Computed values

When an O dangling bond (backed by one Hf) near the interface of amorphous HfO2 on monolayer MoS2 (2.0 Å into the amorphous HfO2 from interface 1) is calculated with HSE06+D3(BJ) (remark: one site in one model), the net spin moment of the cell at charge +1 is 0.00 Bohr magnetons, the distance from the O atom to its nearest bonded neighbour, O, charge state +1 is 1.44 Å and the IAO charge on the oxygen atom (q = +1) is -0.43 e.

When an added Na atom in hydrogenated amorphous silicon carbide with 42% H (SiC:H) (charge +1, mean over cells) is calculated with r²SCAN (remark: the glass is a bond-switching model), the M<sub>tot</sub> at the migration IS is 0 Bohr magnetons, the distance from Na to its nearest atom at the start of migration is 2.17 Å and the host strain energy at the start of the migration path is 0.16 eV.

When an O vacancy with added 2 H near the interface of amorphous Al2O3 on amorphous InGaZn4O7 (0.4 Å into the amorphous Al2O3 from interface 2) is calculated with HSE06 (remark: one site in one model), the net spin moment of the cell at charge +1 is 1 Bohr magnetons and the largest Hirshfeld atomic magnetic moment, on In, in charge state +1 is 0.43 Bohr magnetons.

We ran HSE06 on interstitial H near the interface of SiO2 on the polar faces of 4H-SiC (4.1 Å into the amorphous SiO2 from interface 2, the C face, (000-1), of 4H-SiC against SiO2, bonded to 1 O at charge +1, bonded to 1 Si at charge -1) (remark: one site in one model) and found that its net spin moment of the cell at charge +1 is 0.00 Bohr magnetons, its shortest interatomic distance from the H atom to a bonded neighbour, O, charge state +1 is 0.969 Å and its IAO charge on the hydrogen atom (q = +1) is 0.41 e.

We ran HSE06 on Sc on W's site in free-standing monolayer 2H-WS2 (remark: may be a broken-symmetry spin state; such sites, shapes and spins missed their lab check) and found that its total spin magnetisation (q = -1) is 0.0 Bohr magnetons.

We ran HSE06 on a Ge vacancy near the interface of pseudomorphic Si0.75Ge0.25 on Si(001) (7.6 Å into the Si0.75Ge0.25 from interface 1, at a site bonded to 2 Ge + 2 Si) (remark: one site in one model) and found that its net spin moment of the cell at charge +1 is 1 Bohr magnetons, its closest Si···Ge approach across the vacancy at charge state +1 is 3.02 Å and its largest Hirshfeld atomic magnetic moment, on Ge, in charge state +1 is 0.38 Bohr magnetons.

When H_ad–W_Mo complex, free-standing 2H-phase MoSe<sub>2</sub> single layer is calculated with HSE06 (remark: the same atoms are lower as another defect; such sites, shapes and spins missed their lab check), the total spin magnetisation (q = -1) is 0.0 Bohr magnetons, the d<sub>NN</sub>(W–Se), q = -1 is 2.52 Å, the W Bader charge, charge state -1 is 1.20 e, the d<sub>NN</sub>(H–Se), q = -1 is 1.58 Å, the perpendicular height of the H atom above the sheet's outermost atomic plane for q = -1 is 1.17 Å and the H Bader charge, charge state -1 is -0.16 e.

We ran HSE06 on an O vacancy with added 2 H near the interface of amorphous HfO2 on amorphous InGaZn4O7 (0.6 Å into the amorphous InGaZn4O7 from interface 1) (remark: one site in one model) and found that its net spin moment of the cell at charge 0 is 0.00 Bohr magnetons.

When interstitial H near the interface of SiO2 on Si0.75Ge0.25(001) strained to Si (8.3 Å into the Si0.75Ge0.25 from interface 1, bonded to 1 Ge + 1 Si at charge +1, bonded to 1 Si at charge -1) is calculated with HSE06 (remark: one site in one model), the net spin moment of the cell at charge +1 is 0.00 Bohr magnetons, the shortest interatomic distance from the H atom to a bonded neighbour, Si, charge state +1 is 1.57 Å and the IAO charge on the hydrogen atom (q = +1) is -0.11 e.

We ran HSE06 on interstitial H near the interface of HfO2/SiO2 on Si0.75Ge0.25(001) strained to Si (0.7 Å into the amorphous SiO2 from interface 4, the lower (001) face of Si0.75Ge0.25 against SiO2, bonded to 1 O at charge +1, bonded to 1 Si at charge -1) (remark: one site in one model; its depth differs with its charge) and found that its net spin moment of the cell at charge +1 is 0.00 Bohr magnetons, its shortest interatomic distance from the H atom to a bonded neighbour, O, charge state +1 is 0.976 Å and its IAO charge on the hydrogen atom (q = +1) is 0.40 e.

When an O vacancy near the interface of amorphous Al2O3 on amorphous SiO2 (1.2 Å into the amorphous Al2O3 from interface 2, at a site bonded to 2 Al) is calculated with HSE06 (remark: one site in one model), the net spin moment of the cell at charge +1 is 1 Bohr magnetons, the closest Al–Al distance across the vacancy at charge +1 is 3.13 Å and the largest Hirshfeld atomic magnetic moment, on Al, in charge state +1 is 0.36 Bohr magnetons.

When an O vacancy with added H near the interface of amorphous Al2O3 on amorphous In3GaZn2O8 (1.3 Å into the amorphous In3GaZn2O8 from interface 1) is calculated with HSE06 (remark: one site in one model; the passivant doesn't stay bonded at the defect), the net spin moment of the cell at charge +3 is 0.00 Bohr magnetons, the shortest interatomic distance from the H atom to a bonded neighbour, O, charge state +3 is 1.002 Å and the IAO charge on the hydrogen atom (q = +3) is 0.37 e.

We ran HSE06 on interstitial Cr inside the layer in free-standing monolayer 2H-MoTe2 (remark: the spin is unsure; such sites, shapes and spins missed their lab check) and found that its total spin magnetisation (q = -1) is 3 Bohr magnetons.

When an O vacancy near the interface of monoclinic HfO<sub>2</sub> with its (001) face on amorphous SiO<sub>2</sub> (4.8 Å into the amorphous SiO2 from interface 1, at a site bonded to 2 Si) is calculated with HSE06 (remark: one site in one model), the net spin moment of the cell at charge +2 is 0.00 Bohr magnetons and the closest Si–Si distance across the vacancy at charge +2 is 4.27 Å.

When Ga on Te's site in free-standing monolayer GaTe is calculated with HSE06 (remark: the spin is unsure; such sites, shapes and spins missed their lab check), the total spin magnetisation (q = +1) is 2 Bohr magnetons.

When missing O atom with F added, near the boundary of amorphous SiO<sub>2</sub> on amorphous InGaZnO<sub>4</sub> (model 2) (5.7 Å into the amorphous SiO2 from interface 1) is calculated with HSE06 (remark: one site in one model), the net spin moment of the cell at charge 0 is 1 Bohr magnetons, the shortest interatomic distance from the F atom to a bonded neighbour, Si, charge state 0 is 1.569 Å, the IAO charge on the fluorine atom (q = 0) is -0.54 e and the largest Hirshfeld atomic magnetic moment, on Si, in charge state 0 is 0.66 Bohr magnetons.